{"compound": "amorphous SiO2 with 4.1 OH per nm²", "system": "reaction O-H* + (O)2Al(OiPr)* → (O)3Al* + iPrOH (later ligand exchange; following O-H* + AlMe2(OiPr) → O-AlMe(OiPr)* + CH4 and then O-H* + O-AlMe(OiPr)* → (O)2Al(OiPr)* + CH4; the grafted Al is bonded to two O, one OH and one Si of the surface), 1.45 nm² cell", "method": "transition-state theory on HSE06-D3(BJ)//r²SCAN+rVV10", "remark": "r2SCAN+rVV10 missed its lab check on barriers; one patch of a glass that a learned potential made; the products lie above the transition state", "log₁₀ of the first-order rate constant for barrier crossing at 100 °C, in s⁻¹": 7.2, "log₁₀ of the first-order rate constant for barrier crossing at 200 °C, in s⁻¹": 8.2, "log₁₀ of the first-order rate constant for barrier crossing at 300 °C, in s⁻¹": 8.9, "log₁₀ of the first-order rate constant for barrier crossing at 400 °C, in s⁻¹": 9.3}
{"compound": "otherwise H-covered silicon(001)-2×1, strained by −3.0% in-plane", "system": "reaction Cl* + H* → HCl(g) (recombinative desorption) with one atom from each of two neighbouring top atoms that aren't dimerised (SiH-Cl and SiH-H), slab model with a 2.22 nm² lateral cell", "method": "transition-state theory on r²SCAN+rVV10", "remark": "this method missed its lab check on barriers; a lower path may exist", "log₁₀ of the first-order rate constant for barrier crossing at 400 °C, in s⁻¹": -1.8, "log₁₀ of the first-order rate constant for barrier crossing at 600 °C, in s⁻¹": 1.6, "log₁₀ of the first-order rate constant for barrier crossing at 800 °C, in s⁻¹": 3.7, "log₁₀ of the first-order rate constant for barrier crossing at 1000 °C, in s⁻¹": 5.2}